## gas-phase dissociative ionization e⁻ + W(O)Me2 → W(O)Me⁺ + CH3 + 2 e⁻
ωB97M-V//ωB97X-D3(BJ) results
remark: not checked against measurements; a ground state's spin is unsure
thermochemical onset at 0 K: 10.89 eV

## gas-phase ion-pair formation e⁻ + ReO(OMe) → ReO⁻ + OCH3⁺ (rearranged) + e⁻
B2GP-PLYP-D3(BJ)//ωB97X-D3(BJ) results
remark: not checked against measurements
thermochemical onset at 0 K: 10.47 eV

## Te(CF3)⁺ + H + 2e⁻ channel in electron ionization of gaseous TeH(CF3)
B2GP-PLYP-D3(BJ)//ωB97X-D3(BJ) results
remark: not checked against measurements
thermochemical onset at 0 K: 11.85 eV

## gas-phase reaction e + SiH2Br → SiHBr + H⁺ + 2e
r²SCAN-D4//ωB97X-D3(BJ) results
remark: not checked against measurements
thermochemical onset at 0 K: 16.34 eV

## gas-phase dissociative ionization e⁻ + Co(allyl)(CO)2 → Co(allyl)(CO) + CO⁺ + 2 e⁻
ωB97M-V//ωB97X-D3(BJ) results
remark: not checked against measurements; the double hybrid and the other functionals disagree
thermochemical onset at 0 K: 15.54 eV

## dissociative electron capture by Ir(PH3) in the gas phase to form Ir⁻ and PH3
CCSD(T)//ωB97X-D3(BJ) results
remark: not checked against measurements
thermochemical onset at 0 K: 0.52 eV

## gas-phase dissociative ionization e⁻ + BMe3(NCMe) → BMe3 + MeCN⁺ + 2 e⁻, NCMe: acetonitrile
r²SCAN-D4//ωB97X-D3(BJ) results
remark: not checked against measurements
thermochemical onset at 0 K: 11.86 eV

## gas-phase dissociative electron attachment e⁻ + SiH2(OMe2) → SiH(OMe2) + H⁻
B2GP-PLYP-D3(BJ)//ωB97X-D3(BJ) results
remark: not checked against measurements
thermochemical onset at 0 K: 2.72 eV